{"compound": "H-terminated Si(001)-(2×1)", "system": "band of the bend of SiH bonded to two Si and Sn (the lower in wavenumber of 2 such; one mode per cell) at the reacting site before the step H* + H* → H2(g) (at neighbouring atoms of two dimers in one row (Si-H and Sn-H)), computational cell 2.4 nm² in area", "method": "GGA-PBEsol", "remark": "not checked against measurements; rough, from few k-points", "infrared intensity per cell, sum of the two in-plane polarizations [km/mol]": 150}
{"compound": "clean Cu(111)", "system": "band of the Mo-O stretch of O bonded to Mo (one mode per cell) at the reacting site after the step MoO2Cl2 → MoOCl2* + O*, computational cell 0.9 nm² in area", "method": "r2SCAN+rVV10", "remark": "not checked against measurements; the product may have lower forms", "out-of-plane IR intensity per cell [km/mol]": 26}
{"compound": "clean Ru(0001)", "system": "band of the symmetric N-C stretch of CH3 bonded to N (4 modes per cell) at the reacting site after the step Hf(NMe2)4 → Hf(NMe2)3* + NMe2*, computational cell 1.0 nm² in area", "method": "r2SCAN+rVV10", "remark": "not checked against measurements; the product may have lower forms", "out-of-plane IR intensity per cell [km/mol]": 49}
{"compound": "Ir(111) + 1/4 ML O (fcc hollows, 2×2)", "system": "band of the umbrella of CH3 bonded to C (mixed with the C-C stretch of CH bonded to two C and Ru; bend of CH bonded to two C and Ru; one mode per cell) at the reacting site after the step Ru(EtCp)2 → C14H17Ru* + H* (Ru(EtCp)2 dissociates at a C-H bond of an ethyl's CH3), computational cell 1.0 nm² in area", "method": "GGA-PBEsol", "remark": "not checked against measurements; the product may have lower forms", "out-of-plane IR intensity per cell [km/mol]": 0.2}
{"compound": "amorphous InGaZnO4 with 6.9 OH per nm²", "system": "band of the bend of OH bonded to two Zn (one mode per cell) at the reacting site after the step O-H* + O-SiH3* → (O)2SiH2* + H2 (earlier: SiH3(NiPr2) binds at O-H and loses NiPr2 as HNiPr2), 1.2 nm² cell", "method": "GGA-PBEsol", "remark": "not checked against measurements; one small patch, and a learned potential made the glass; the product may have lower forms; rough, from few k-points", "infrared intensity per cell, sum of the two in-plane polarizations [km/mol]": 210}
{"compound": "clean W(110)", "system": "band of the skeletal bend at C bonded to two C, N and two W (mixed with the symmetric W-C stretch of C bonded to two C, N and two W; the 3rd highest in wavenumber of 3 such; one mode per cell) at the reacting site after the step aniline → NHPh* + H* (aniline dissociates at a bond to H), computational cell 1.1 nm² in area", "method": "GGA-PBEsol", "remark": "not checked against measurements; the product may have lower forms", "out-of-plane IR intensity per cell [km/mol]": 0.3}
{"compound": "amorphous Si3N4 with 4.3 NH2 and 4.3 NH per nm²", "system": "band of the rock of NH2 bonded to Si (the higher in wavenumber of 2 such; one mode per cell) at the reacting site after the step N-H* + Hf(NMe2)4 → N-Hf(NMe2)3* + HNMe2, 1.2 nm² cell", "method": "r2SCAN+rVV10", "remark": "not checked against measurements; one small patch, and a learned potential made the glass; the product may have lower forms", "out-of-plane IR intensity per cell [km/mol]": 16}
{"compound": "α-cristobalite SiO2(101) with 4.9 single silanols per nm²", "system": "band of the torsion of OH bonded to Si (mixed with the bend of OH bonded to Zr; one mode per cell) at the reacting site before the step Zr-O-H* + Hf(NMe2)4 → Zr-O-Hf(NMe2)3* + HNMe2 (earlier: ZrCl4 binds at O-H and loses Cl as HCl, then H2O replaces the grafted group's Cl with OH, releasing HCl (three times)), 1.6 nm² cell", "method": "GGA-PBEsol", "remark": "not checked against measurements", "out-of-plane IR intensity per cell [km/mol]": 18}
{"compound": "clean Mo(110)", "system": "band of the symmetric C-H stretch of CH3 bonded to three Mo (one mode per cell) at the reacting site after the step AlMe3 → AlMe2* + Me*, computational cell 1.1 nm² in area", "method": "r2SCAN+rVV10", "remark": "not checked against measurements; the product may have lower forms", "out-of-plane IR intensity per cell [km/mol]": 0.3}
{"compound": "aminated m-HfO₂(001) carrying 3.8 μ2-NH₂ and 3.8 μ2-OH per nm²", "system": "band of the bend of OH bonded to two Hf (the higher in wavenumber of 2 such; 3 modes per cell) at the reacting site before the step N-H* + MoO2Cl2 → N-MoO2Cl* + HCl, computational cell 1.1 nm² in area", "method": "GGA-PBEsol", "remark": "not checked against measurements; rough, from few k-points", "infrared intensity per cell, sum of the two in-plane polarizations [km/mol]": 430}
{"compound": "surface-hydroxylated α-Al₂O₃(0001) with bridge-bonded OH at an areal density of 15.3 nm⁻²", "system": "band of the bend of CH bonded to two C and Ru (the 4th highest in wavenumber of 5 such; 2 modes per cell) at the reacting site after the step O-H* + RuCp2 → O-Ru(C5H5)* + CpH, computational cell 1.4 nm² in area", "method": "r2SCAN+rVV10", "remark": "not checked against measurements; the product may have lower forms", "out-of-plane IR intensity per cell [km/mol]": 16}